First-principles data

At the HSE06@PBE level, the (110) surface of Na4H3F [P4/mmm] (7.1 Å film) shows a calculated smallest direct gap of 4.360 eV.
According to DFT-PBE, GeO₅W [Pmc2₁] has a density of 5.370 g/cm³, an average nearest-neighbor distance of 1.805 Å, a cell parameter a of 3.363 Å, a cell parameter along the b axis of 6.546 Å, a c of 9.451 Å and an average bond length from Ge to its 5 closest atoms of 1.900 Å.
According to DFT-PBE, RbAlO2 [Pna21] has a lowest ω_opt(Γ) (< 0 if imaginary) of 35.85 1/cm and an average ε_∞ of 2.824.
According to HSEsol, a (112̄0)-oriented surface of sodium gold telluride (NaAuTe) [P6₃/mmc] (7.1 Å thick layer) has an ionization energy of 5.68 eV.
At the DFT (LDA) level, ScZnAlO4 [R3m] shows a cell parameter a of 3.189 Å and a c of 25.04 Å.
According to PET-OMat-S (machine-learned potential), an intermetallic TiCo(110) slab [Pm3̄m] (12.5 Å thick layer) has an E_surf of 1.71 J/m2.
According to DFT-PBEsol, P substituting for Sn in α-Sn [Fd-3m] (1 in 32) (remark: doubtful) has a ΔE_sub of 0.53 eV.
According to DFT-HSE06, a 2D form of tungsten telluride (WTe₂) has a calculated largest spacing between adjacent energy levels near the Fermi level of 1.727 eV and a calculated occupied-unoccupied gap of 1.727 eV.